Simulation summary

MoRu6, (001) film, about 12 Å thick ({210} on the underlying cubic axes) by PBEsol+DMFT -> largest lasting moment of a d shell in the paramagnet 0.300 μB, largest instantaneous moment of a d shell 1.762 μB, mass enhancement of the quasiparticles 1.253